Simulation summary

According to PBEsol, chalcopyrite-type CuPN2 (-0.8% uniaxial strain parallel to [001]) has a hole mass (harmonic mean over directions) of 1.761 m_e, a median energy of the optical transitions of 7.318 eV, an energy relative to the unstrained cell of 0.429 meV/atom and a uniaxial stress, positive in tension of -1.717 GPa.
At the HSE06 level, RbScGaF7 [Immm] shows a median energy of the optical transitions of 15.96 eV.
According to LDA, C10H8Br2I2Sb2Pt [P-1] (remark: doubtful: it includes the strain energy of another functional's geometry) has a formation energy of 0.16 eV/atom.
At the PET-OMat-S (machine-learned potential) level, rhombohedral MgMnRh2 [R-3m] shows a volume of 14.2 Å³/atom.
According to HSE06, Cs2NaYbF6 [Fm-3m] has a volume of 18.4 Å³/atom.
In the lab, BaO (Fm-3m) shows a Poisson's ratio of 0.287 (rock salt, 296 K, adiabatic, Hill average of single-crystal constants, ultrasonic pulse), a longitudinal speed of sound of 4.523 km/s (rock salt, 298 K, adiabatic, Hill average of single-crystal constants, ultrasonic pulse), a transverse speed of sound of 2.473 km/s (rock salt, 280 K, adiabatic, Hill average of single-crystal constants, ultrasonic pulse) and a Debye temperature of 291 K (NaCl type, from elastic constants). According to LDA, B1 baria has a Poisson's ratio (Hill average) of 0.289, a longitudinal speed of sound in a polycrystal of 4.742 km/s, a transverse speed of sound in a polycrystal of 2.584 km/s and an elastic Debye temperature of 314.8 K.
At the r2SCAN-L level, hexagonal Nb2SiC [P63/mmc] (at the lattice parameters of Nb2AlC) shows a density of states within about 0.2 eV of the Fermi level of 0.581 states/eV per atom.
At the optB88-vdW level, Pb2Sb2S3Po2 [P-3m1] shows a volume of 29.6 Å³/atom.
According to SevenNet-0 (machine-learned potential), monoclinic Cs3RhF6 [C2/m] (+1% uniaxial strain parallel to [010]) has an energy relative to the unstrained cell of 0.119 meV/atom and a uniaxial stress, positive in tension of 0.171 GPa.
At the PBEsol level, rhombohedral Ta2W3Nb2 [R-3m] shows a bulk modulus of 247 GPa.
At the OFR2 level, MnNiZn6 [I4/mmm] (at 12 GPa) shows a net magnetic moment of 0.00 μB/atom.
According to HSE06, monoclinic IrSnTe4 [C2] has a calculated band gap of 0.00 eV.